{"formula": "Nb2CN", "sg": "No. 164", "xc": "r2SCAN", "lattice constant a [Å]": 3.036, "lattice constant c [Å]": 16.43, "density [g/cm³]": 8.045, "mean distance to the nearest neighbour [Å]": 2.199, "shortest distance from C to its first shell of neighbours [Å]": 2.170, "longest distance from C to its first shell of neighbours [Å]": 2.241}